CO adsorption on Si0.5Ge0.5(100), each dimer OH-terminated at Si and H-terminated at Ge, in an alternating (zigzag) arrangement along the row, coverage 0.82 per nm², reacted: its C on 1 Ge and 1 Si, inserted into a surface bond, and in the surface 1 Ge-Si bond opened by rev-vdW-DF2//r2SCAN+rVV10 (remark: not checked against measurements; one random arrangement of the alloy; other products may be lower) -> reactive adsorption energy from the gas (negative if exothermic) -0.42 eV
B2H6 adsorbate on a clean MgO(100) substrate, coverage 0.71 per nm², reacted: 1 of its B on 2 Mg and 1 O, rearranged, and in the adsorbate 1 B-H bond opened by rev-vdW-DF2//r2SCAN+rVV10 (remark: not checked against measurements; other products may be lower) -> reactive adsorption energy from the gas (negative if exothermic) -1.05 eV
acetic acid adsorbed on bare α-Al2O3(0001), coverage 0.73 per nm², reacted: split into C2H3O2 (on Al) and H (on O), 1 O-H bond opened by HSE06-D3//r2SCAN+rVV10 (remark: other products may be lower) -> reactive adsorption energy from the gas (negative if exothermic) -2.36 eV
CH2 on the hydroxylated (001) facet of anatase-phase TiO2 carrying 4.7 terminal OH groups per nm², coverage 0.78 per nm², reacted: CH3 (with H from the surface, on O) by r2SCAN+rVV10 (remark: not checked against measurements; the real surface's reconstruction is left out; other products may be lower) -> reactive adsorption energy from the gas (negative if exothermic) -3.57 eV
NMe3 adsorbed on Co(0001), with a full layer of H in fcc hollows, coverage 1.19 per nm², reacted: C3H10N (with H from the surface, unbound) by r2SCAN+rVV10 (remark: not checked against measurements; other products may be lower) -> reactive adsorption energy from the gas (negative if exothermic) -0.66 eV
CF3COOH adsorbed on OH-terminated amorphous HfO2 (6.7 OH nm⁻²), coverage 0.84 per nm², reacted: split into C2O2F3 (on Hf) and H (on O), 1 O-H bond opened by HSE06-D3//r2SCAN+rVV10 (remark: not checked against measurements; one small patch, and a learned potential made the glass; other products may be lower) -> reactive adsorption energy from the gas (negative if exothermic) -1.70 eV
XeF2 adsorbed on α-cristobalite SiO2(101) with 4.9 single silanols per nm², coverage 0.61 per nm², reacted: split into XeOHF (with OH from the surface, unbound) and F (on Si), 1 Xe-F bond opened by RPBE-D3//r2SCAN+rVV10 (remark: the same calculation in r2SCAN+rVV10 missed its lab check; other products may be lower) -> reactive adsorption energy from the gas (negative if exothermic) -0.69 eV
MeCHO adsorbed on bare α-MoO3(010), coverage 0.77 per nm², reacted: 1 of its C on 1 O, rearranged, and in the adsorbate 1 C-H bond opened and 1 O-H bond formed by ωB97M-V//r2SCAN+rVV10 (remark: other products may be lower) -> reactive adsorption energy from the gas (negative if exothermic) -1.09 eV
H2O2 adsorbed on H-terminated Si(100)-(2×1) with one H per dimer atom, coverage 0.85 per nm², reacted: split into O (on Si) and OH2 (unbound), 1 O-O and 1 O-H bonds opened and 1 O-H bond formed by HSE06-D3//r2SCAN+rVV10 (remark: not checked against measurements; other products may be lower) -> reactive adsorption energy from the gas (negative if exothermic) -5.24 eV
adsorbed F2 on clean CoSi2(111) with a Si–Co–Si triple layer as the outermost layer, coverage 0.91 per nm², reacted: split into 2 × F (on Si), 1 F-F bond opened by r2SCAN+rVV10 (remark: not checked against measurements) -> reactive adsorption energy from the gas (negative if exothermic) -8.29 eV
hexafluorobutadiene adsorbed on bare RuAl(110), coverage 1.00 per nm², reacted: split into 3 × F (on Al and Ru) and C4F3 (on Al and Ru), 3 C-F bonds opened by vdW-DF2 (remark: the same calculation in r2SCAN+rVV10 missed its lab check; the product may have another structure in this method; other products may be lower) -> reactive adsorption energy from the gas (negative if exothermic) -5.89 eV
SiH3(NiPr2) on an initially clean, non-crystalline InGaZnO4 surface, coverage 0.86 per nm², reacted: split into SiC6H16N (on Ga and O) and H (on Zn), 1 Si-H bond opened by HSE06-D3//r2SCAN+rVV10 (remark: not checked against measurements; one small patch, and a learned potential made the glass; other products may be lower) -> reactive adsorption energy from the gas (negative if exothermic) -3.01 eV
SiMe3(NHSiMe3) adsorbed on bare monoclinic ZrO2(-111), coverage 0.75 per nm², reacted: split into SiC3H9 (on O) and SiC3H10N (on Zr), 1 Si-N bond opened by HSE06-D3//r2SCAN+rVV10 (remark: not checked against measurements; other products may be lower) -> reactive adsorption energy from the gas (negative if exothermic) -2.45 eV
O3 adsorbed on Cl-terminated Ge(100)-(2×1) with one Cl per dimer atom, coverage 0.78 per nm², reacted: split into 3 × O (on Ge), 2 O-O bonds opened by r2SCAN+rVV10 (remark: not checked against measurements; other products may be lower) -> reactive adsorption energy from the gas (negative if exothermic) -8.60 eV
acetylacetone (enol) adsorbed on bare cubic TaN(100), distorted, coverage 0.65 per nm², reacted: split into C5H7O (on Ta) and OH (on Ta), 1 C-O bond opened by vdW-DF2 (remark: the same calculation in r2SCAN+rVV10 missed its lab check; the thin slab distorts; the surface is metastable, as it has a lower form; other products may be lower) -> reactive adsorption energy from the gas (negative if exothermic) -3.79 eV
trisilylamine adsorbed on Ru(0001), with a quarter layer of O in hcp hollows (2×2), coverage 0.99 per nm², reacted: split into Si3NH4 (on O and Ru) and 5 × H (on Ru), 5 Si-H bonds opened by r2SCAN+rVV10 (remark: not checked against measurements; other products may be lower) -> reactive adsorption energy from the gas (negative if exothermic) -5.55 eV
AlMe2Cl adsorbed on bare Cu2O(111), coverage 0.81 per nm², reacted: split into AlCH3Cl (on Cu and O) and CH3O (with O from the surface, unbound), 1 Al-C bond opened by HSE06-D3//r2SCAN+rVV10 (remark: not checked against measurements; counts from the monomer, though the vapour can be largely dimers; the surface is metastable, as it has a lower form; other products may be lower) -> reactive adsorption energy from the gas (negative if exothermic) -4.30 eV
SnCl4/NH-terminated TiN(111), NH filling the next N layer, coverage 1.08 per nm², reacted: split into SnCl3 (unbound) and Cl (on Ti), 1 Sn-Cl bond opened by r2SCAN+rVV10 (remark: not checked against measurements; an idealized termination; other products may be lower) -> reactive adsorption energy from the gas (negative if exothermic) -2.28 eV
MeSO3H adsorbed on bare W(110), coverage 0.88 per nm², reacted: split into CH3SO2 (on W) and OH (on W), 1 S-O bond opened by vdW-DF2 (remark: the same calculation in r2SCAN+rVV10 missed its lab check; other products may be lower) -> reactive adsorption energy from the gas (negative if exothermic) -3.82 eV
atomic H adsorbed on GaN(0001), with H on three in four of the top Ga atoms, coverage 0.95 per nm², reacted: H2 (with H from the surface, unbound) by HSE06-D3//r2SCAN+rVV10 (remark: not checked against measurements; the slab has an unscreened polarization field; other products may be lower) -> reactive adsorption energy from the gas (negative if exothermic) -1.21 eV
hexafluoroacetylacetone (enol) adsorbed on bare β-Ga2O3(010), coverage 0.73 per nm², reacted: split into C5HO2F6 (on Ga and O) and H (on O), 1 O-H bond opened by rev-vdW-DF2//r2SCAN+rVV10 (remark: not checked against measurements; the surface is metastable, as it has a lower form; other products may be lower) -> reactive adsorption energy from the gas (negative if exothermic) -2.57 eV
SiMe3Cl adsorbed on bare bixbyite Y2O3(111), coverage 0.52 per nm², reacted: split into SiC3H9 (on O and Y) and Cl (on Y), 1 Si-Cl bond opened by r2SCAN+rVV10 (remark: not checked against measurements; other products may be lower) -> reactive adsorption energy from the gas (negative if exothermic) -3.74 eV
ZrCp(NMe2)3 adsorbed on hydroxylated wurtzite ZnO(10-10), with 3.0 terminal OH, 3.0 bridging OH and 3.0 H2O per nm², coverage 0.75 per nm², reacted: ZrC11H24N3 (with H from the surface, on O) by ωB97M-V//r2SCAN+rVV10 (remark: not checked against measurements; other products may be lower) -> reactive adsorption energy from the gas (negative if exothermic) -1.83 eV
SiH4/Pt(111), clean surface, coverage 0.94 per nm², reacted: split into SiH (on Pt) and 3 × H (on Pt), 3 Si-H bonds opened by vdW-DF2 (remark: the same calculation in r2SCAN+rVV10 missed its lab check) -> reactive adsorption energy from the gas (negative if exothermic) -1.84 eV